Simulation summary

| formula | symmetry | theory | remark | result |
|---|---|---|---|---|
| YAl2B28 | P1 | DFT-HSE06 | - | calculated band gap including spin-orbit coupling 0.40 eV |
| C12H16N6Zn | Fddd | r²SCAN+rVV10 | - | average QTAIM charge of Zn 1.22 e; average QTAIM charge of C 0.38 e; average QTAIM charge of N -1.35 e; average QTAIM charge of H 0.14 e |
| NiCoY2Ge4 | Amm2 | DFT-r2SCAN | metallic, and in good metals electrons carry most of the heat | bulk modulus divided by modulus of rigidity 2.50; longitudinal acoustic velocity 5.00 km s⁻¹; shear-wave speed cs 2.55 km s⁻¹; vm 2.86 km s⁻¹; Debye characteristic temperature 328 K; theoretical minimum κL 0.83 W m-1 K-1 |
| Tl3Ca2NpTe6 | C2/m | DFT-HSE06 | - | calculated electronic band gap 0.00 eV |
| Mg3Cr4P6O24 | P-1 | r²SCAN+U | - | energy above hull (E_hull) 0.0 meV per atom; volumetric mass density 3.54 g/cc |
| TaZrO4 | I4_1md | DFT-r2SCAN | - | closest Ta–O contact distance 2.01 Å; closest Zr–O contact distance 2.08 Å |
| CrAlF6 | R-3 | r²SCAN+U | - | elastic tensor component C11 102 GPa; elastic tensor component C12 -28.7 GPa; elastic tensor component C13 37.8 GPa; elastic tensor component C33 154 GPa; elastic tensor component C44 82.3 GPa; elastic tensor component C14 -36.2 GPa |
| C6H18N2O6S2Zn | C2/c | DFT-HSE06 | - | calculated minimum vertical gap between the valence and conduction bands 6.36 eV; calculated band gap including spin-orbit coupling 6.35 eV |